Computed values

We ran ωB97M-V//ωB97X-D3(BJ) on the gas-phase dissociation HfCl(OMe)2⁺ → HfCl(OMe) + OCH3⁺ (rearranged) (remark: not checked against measurements; the spin-orbit correction may lower a closed shell slightly too much) and found that its dissociation energy at 0 K is 5.57 eV.